Calculated properties

* otherwise H-terminated Si(110), reaction CH3* + H* → CH4(g) (recombinative desorption) at two bonded surface atoms (Si-CH3 and Ge-H), 1.25 nm² cell: transition-state theory on RPBE//r²SCAN+rVV10 (remark: r2SCAN+rVV10 missed its lab check on barriers; a higher saddle may lie on the way) base-10 logarithm of the barrier-crossing rate constant in s⁻¹ at 400 °C -4.7, base-10 logarithm of the barrier-crossing rate constant in s⁻¹ at 600 °C -0.6, base-10 logarithm of the barrier-crossing rate constant in s⁻¹ at 800 °C 2.1, base-10 logarithm of the barrier-crossing rate constant in s⁻¹ at 1000 °C 3.8
* β-trisilicon tetranitride, Ta_i, charge +1, spin 1, about S6 symmetry, nucleus: N with 3 Si at 1.71 to 1.73 Å, 4.46 Å from the atom with the most spin, mean of 6 alike: HSE06 principal component of A(¹⁴N) with the smallest absolute value 0.42 MHz, nitrogen-14 hyperfine interaction tensor eigenvalue with the middle absolute value 0.42 MHz, largest-magnitude principal value of the ¹⁴N hyperfine tensor 0.73 MHz, core contribution to A_iso(¹⁴N) -0.04 MHz
* CuAl2 (copper dialuminide) (I4/mcm), H_i: PBEsol + defect scattering theory (remark: not checked against measurements) average residual resistivity per at.% over crystal directions, dilute limit 2.01 μΩ cm per at.%
* boron- and yttrium-codoped wurtzite AlN, with 12.5% and 12.5% of cation sites occupied, respectively, stress-free, one quasi-random Al36B6Y6N48 cell, uniform polarization reversal through the layered hexagonal structure: r²SCAN+rVV10 P_s along c (ΔP/2) 130.4 μC/cm², mean anion displacement between the two polarization states, relative to the cations 1.182 Å, path-averaged Z* per anion -2.98 e